DFT results

| compound | system | functional | remark | result |
|---|---|---|---|---|
| non-crystalline HfO2 with 6.7 surface OH groups per square nanometer | bis(cyclopentadienyl)dihydridomolybdenum adsorbed, lateral cell area: 1.19 nm² | optB88-vdW//r2SCAN+rVV10 | not checked against measurements; one patch of a glass that a learned potential made | molecular adsorption energy (negative if bound) -1.42 eV |
| bare TiN(100) | Mo(CO)6 adsorbed on a full inhibitor layer of octylphosphonic acid (bound by OctPO3H2 → PC8H18O3* + ½ H2; 5.0 per nm²), less one molecule per cell,, 1.78 nm² cell, gas at 10 Pa | transition-state theory on r2SCAN+rVV10 | not checked against measurements; with estimated vibrations | log10 of the equilibrium fractional coverage by the intact molecule, ignoring reactions (250 °C) -7.7 |
| (101)-oriented α-cristobalite SiO2 with single ≡Si–OH groups at a surface concentration of 4.9 nm⁻² | reaction O-[C3H9Si]* + MoCl5 → O-MoCl4* + [C3H9Si]Cl at a full inhibitor layer of (dimethylamino)trimethylsilane (bound by SiMe3(NMe2) + H* → SiC3H9* + C2H7N; 2.5 per nm²), 1.63 nm² surface unit cell, gas-phase pressure of 10 Pa | transition-state theory on r2SCAN+rVV10 | not checked against measurements; a higher saddle may lie on the way; with estimated vibrations | log10 of the net rate per site in s⁻¹, ignoring competing reactions (250 °C) -27.2; log10 of the net rate per site in s⁻¹, ignoring competing reactions (400 °C) -21.6; log10 of the net rate per site in s⁻¹, ignoring competing reactions (550 °C) -18.0 |
| clean Ru(0001) | tricarbonyl(trimethylenemethane)ruthenium adsorbed on a full inhibitor layer of butylsilane (bound by SiH3(nBu) → SiC4H10* + H2; 6.3 per nm²), 1.57 nm² surface unit cell, gas-phase pressure of 10 Pa | transition-state theory on r2SCAN+rVV10 | not checked against measurements; the reference layer relaxed to a lower form; with estimated vibrations | log10 of the equilibrium fractional coverage by the intact molecule, ignoring reactions (250 °C) -10.7 |
| clean W(110) | reaction Si2Cl6 → Si(SiCl3)Cl2* + Cl* at a full inhibitor layer of butanethiol (bound by BuSH → C4H9S* + ½ H2; 6.1 per nm²), 1.48 nm² surface unit cell, gas-phase pressure of 10 Pa | transition-state theory on optB88-vdW//r2SCAN+rVV10 | not checked against measurements; from a constrained structure, not a true saddle; the inhibitors move aside, over an unknown barrier; with estimated vibrations | Arrhenius activation energy of the reaction from the adsorbed state (400 °C) 3.26 eV; log10 of the rate constant of the reaction from the adsorbed state in s⁻¹ (400 °C) -12.0; log10 of the reaction probability per collision (400 °C) -26.3 |
| non-crystalline Al2O3 with 7.2 surface OH groups per square nanometer | reaction O-[C3H9Si]* + ZnEt2 → O-ZnEt* + [C3H9Si]Et (ZnEt2 = diethylzinc) at a full inhibitor layer of (dimethylamino)trimethylsilane (bound by SiMe3(NMe2) + H* → SiC3H9* + C2H7N; 2.7 per nm²), lateral cell area: 1.11 nm² | optB88-vdW//r2SCAN+rVV10 | not checked against measurements; one patch of a glass that a learned potential made; the slab has a lower form | transition-state energy (relative to the separated reactants) 1.27 eV; activation barrier (from the adsorbed state) 2.15 eV; reaction energy (from the separated reactants to the adsorbed products) -0.38 eV; reaction energy (from the separated reactants to the separated products) 0.45 eV |
| clean Cu(111) | reaction HfI4 → HfI3* + I* at a full inhibitor layer of butylphosphonic acid (bound by BuPO3H2 → PC4H10O3* + ½ H2; 5.4 per nm²), 1.48 nm² surface unit cell, gas-phase pressure of 10 Pa | transition-state theory on r2SCAN+rVV10 | not checked against measurements; a higher saddle may lie on the way; a surface atom is drawn up, over an unknown barrier; an inhibitor lifts off the surface, over an unknown barrier; an unconfirmed saddle; includes a rearrangement of the surface; the inhibitors move aside, over an unknown barrier; with estimated vibrations | Arrhenius activation energy of the reaction from the adsorbed state (250 °C) 0.63 eV; log10 of the prefactor of the reaction from the adsorbed state in s⁻¹ (250 °C) 12.7; log10 of the rate constant of the reaction from the adsorbed state in s⁻¹ (250 °C) 6.6; log10 of the forward rate per site in s⁻¹, ignoring the reverse reaction (250 °C) -4.7 |